Computed values

At the r2SCAN meta-GGA level, an O atom (bonded to 1 In, 1 Ga and 1 Zn; 3.97 Å from the defect) at interstitial H (charge -1; as a hydroxyl; nearest metals Ga at 2.3 Å, Zn at 2.6 Å, Ga at 2.7 Å, Ga at 3.0 Å and In at 3.6 Å) in amorphous InGaZnO4 with a low mass density of 5.24 g cm⁻³ (remark: such values missed their lab check; a learned potential made the glass; metals trap two of the electrons, and in HSE06 such forms are almost never as stable as charge +1) shows a quadrupole coupling C_Q of ¹⁷O of 5.21 MHz and a field-gradient asymmetry η of 0.38.

According to r2SCAN+rVV10//rev-vdW-DF2, the reaction W(CH3NCH2)* → W* + CH3NCH2* on Si-terminated tetragonal WSi2(112) (remark: this method puts whole depositions too far uphill; the surface itself rearranges) has a reaction energy (each species adsorbed separately) of 1.11 eV.